compound; theory; result
Si-doped AlAsO4 (ATO framework) with a charge-compensating proton; PBE-D3; "binding energy of NH3 135 kJ mol⁻¹; binding energy of PH3 67.7 kJ mol⁻¹; calculated density 2.50 g/cm³; pore limiting diameter 4.3 Å"
Cd-doped GaPO4 (ATO framework) with a charge-compensating proton; the DFT code (rVV10); "binding energy of NH3 124 kJ mol⁻¹; binding energy of H2O 78.9 kJ mol⁻¹; calculated density 2.98 g/cm³; pore limiting diameter 3.6 Å"
ATS-type AlPO4 with Si and a proton; r2SCAN-D4; "binding energy of NH3 114 kJ mol⁻¹; binding energy of H2O 58.8 kJ mol⁻¹; binding energy of PH3 31.3 kJ mol⁻¹"